First-principles data

monoclinic MnCrO₄ (manganese chromate) (P2₁/c, no. 14); r²SCAN+U; maximum magnetic moment on an individual atom: 2.66 μ_B; magnetization: 1.04 T [measured: Mn0.5Cr0.5O2 (alloy, orthorhombically distorted rutile, CaCl2 type, Pnnm): saturation moment per atom 0.107 μB]
cubic MnFe₂Au (Fm3̄m, no. 225); r²SCAN; maximum magnetic moment on an individual atom: 3.67 μ_B; magnetization: 0.00 T; unsigned degree of spin polarisation at EF: 0.0 %; energy by which FM order is favored over the best competing order: -19.5 meV per magnetic atom